With HSE06 on r2SCAN geometries, we obtain for an O atom (bonded to 3 Ga; 3.80 Å from the defect) at interstitial H (charge +1; as a hydroxyl; nearest metals Ga at 2.4 Å, Ga at 2.5 Å, Ga at 2.8 Å, Ga at 3.0 Å and Ga at 3.1 Å) in amorphous Ga2O3 (remark: such values missed their lab check; a learned potential made the glass; includes a lasting rearrangement of the glass) a ¹⁷O quadrupolar coupling constant C_Q of 5.78 MHz. Calculations on an O atom (bonded to 1 In and 2 Ga; 3.67 Å from the defect) at interstitial H (charge +1; as a hydroxyl; nearest metals Ga at 2.3 Å, Ga at 2.6 Å, Ga at 2.8 Å, Ga at 2.8 Å and Ga at 2.8 Å) in amorphous oxide of In and Ga in the atomic ratio 1:5 with LAK on r2SCAN geometries (remark: such values missed their lab check; a learned potential made the glass; the sign means little, as η is near 1) yield a ¹⁷O quadrupolar coupling constant C_Q of -4.48 MHz. Calculations on an O atom (bonded to 3 Ga; 2.49 Å from the defect) at an O vacancy holding two H (charge 0; as two H on metals; the missing O was bonded to 2 Ga and 1 Zn; nearest metals Ga at 1.7 Å, Ga at 2.0 Å, Zn at 2.4 Å, Zn at 3.0 Å and Zn at 3.3 Å) in amorphous Ga-Zn oxide (Ga:Zn = 1:1) with HSE06 on r2SCAN geometries (remark: such values missed their lab check; a learned potential made the glass) yield a ¹⁷O quadrupolar coupling constant C_Q of 6.28 MHz. With r²SCAN, we obtain for an O atom (bonded to 3 In and 1 Ga; to 2 In and 1 Ga without the defect; 2.51 Å from the defect) at an O vacancy with one H 6.8 Å away (charge +1; as H on metal; the missing O was bonded to 2 In, 1 Ga and 1 Zn; the metals nearest to the vacant site are Zn at 1.9 Å, In at 1.9 Å, Ga at 2.3 Å, In at 2.5 Å and In at 3.4 Å) in amorphous In-Ga-Zn oxide (In:Ga:Zn = 3:2:1) (remark: such values missed their lab check; a learned potential made the glass; includes a lasting rearrangement of the glass) a ¹⁷O quadrupolar coupling constant C_Q of 1.04 MHz and a η<sub>Q</sub> of 0.25. With r²SCAN, we obtain for an O atom (bonded to 1 In, 1 Ga and 1 Zn at 1.85 to 2.17 Å) in non-crystalline In–Ga–Zn oxide with [In]:[Ga]:[Zn] = 4:1:1 (pristine structure from quench run 6) (remark: such values missed their lab check; a learned potential made the glass) a ¹⁷O quadrupolar coupling constant C_Q of 2.60 MHz and a η<sub>Q</sub> of 0.68. With r²SCAN, we obtain for an O atom (bonded to 3 Ga at 1.87 to 2.09 Å) in non-crystalline In–Ga–Zn oxide with [In]:[Ga]:[Zn] = 1:4:1 (pristine structure from quench run 4) (remark: such values missed their lab check; a learned potential made the glass) a ¹⁷O quadrupolar coupling constant C_Q of 5.10 MHz and a η<sub>Q</sub> of 0.51. With LAK on r2SCAN geometries, we obtain for an O atom (neighbours In at 2.05 Å (which has 4 O), In at 2.28 Å (6 O), In at 2.29 Å (6 O), In at 2.56 Å (7 O); 3.61 Å from the defect) at an O vacancy holding two H (charge 0; as two H on metals; the missing O was bonded to 3 In and 1 Ga; nearest metals In at 1.9 Å, In at 2.1 Å, Ga at 2.4 Å, In at 2.5 Å and In at 3.9 Å) in amorphous oxide of In and Ga in the atomic ratio 1:1 (remark: such values missed their lab check; a learned potential made the glass) a ¹⁷O quadrupolar coupling constant C_Q of -3.38 MHz and a η<sub>Q</sub> of 0.69. Calculations on an O atom (bonded to 2 In, 1 Ga and 1 Zn; 2.72 Å from the defect) at an O vacancy holding one H (charge -1; as H on metal; the missing O was bonded to 2 In and 2 Zn; nearest metals In at 2.2 Å, In at 2.3 Å, Zn at 2.4 Å, Ga at 2.9 Å and Zn at 3.0 Å) in non-crystalline In–Ga–Zn oxide with [In]:[Ga]:[Zn] = 2:1:3 with HSE06 on r2SCAN geometries (remark: such values missed their lab check; a learned potential made the glass; it may ionize in a larger cell; metals trap two of the electrons, and in HSE06 such forms are almost never as stable as charge +1) yield a ¹⁷O quadrupolar coupling constant C_Q of -2.90 MHz. Calculations on an O atom (bonded to 4 In; 3.31 Å from the defect) at an O vacancy holding one H (charge +1; as H on metal; the missing O was bonded to 1 In and 3 Zn; nearest metals Zn at 1.7 Å, In at 1.9 Å, Zn at 2.2 Å, Zn at 2.7 Å and In at 3.3 Å) in amorphous In-Zn oxide (In:Zn = 1:2) with r²SCAN (remark: such values missed their lab check; a learned potential made the glass) yield a ¹⁷O quadrupolar coupling constant C_Q of -2.77 MHz and a η<sub>Q</sub> of 0.46. With r²SCAN, we obtain for an O atom (bonded to 1 In and 2 Ga; 2.72 Å from the defect) at interstitial H (charge -1; as H on metal; nearest metals Ga at 1.6 Å, In at 1.9 Å, Ga at 2.9 Å, In at 3.3 Å and Ga at 3.4 Å) in non-crystalline In–Ga–Zn oxide with [In]:[Ga]:[Zn] = 2:3:1 (remark: such values missed their lab check; a learned potential made the glass; usually not the lowest form at this charge; includes a lasting rearrangement of the glass) a ¹⁷O quadrupolar coupling constant C_Q of -3.17 MHz and a η<sub>Q</sub> of 0.89. Calculations on an O atom (bonded to 2 Ga and 1 Zn; 2.62 Å from the defect) at an O vacancy holding one H (charge +1; as H on metal; the missing O was bonded to 2 Ga and 1 Zn; nearest metals Ga at 2.1 Å, Zn at 2.4 Å, Ga at 2.5 Å, Ga at 2.6 Å and Zn at 3.2 Å) in amorphous oxide of Ga and Zn in the atomic ratio 2:1 with r²SCAN (remark: such values missed their lab check; a learned potential made the glass) yield a ¹⁷O quadrupolar coupling constant C_Q of 5.24 MHz and a η<sub>Q</sub> of 0.41. Calculations on an O atom (bonded to 1 In and 3 Zn; 3.13 Å from the defect) at interstitial H (charge +1; as a hydroxyl; nearest metals Zn at 2.4 Å, Zn at 2.4 Å, Zn at 2.5 Å, Zn at 2.5 Å and In at 3.0 Å) in amorphous oxide of In and Zn in the atomic ratio 1:3 with LAK on r2SCAN geometries (remark: such values missed their lab check; a learned potential made the glass; includes a lasting rearrangement of the glass) yield a ¹⁷O quadrupolar coupling constant C_Q of -1.46 MHz.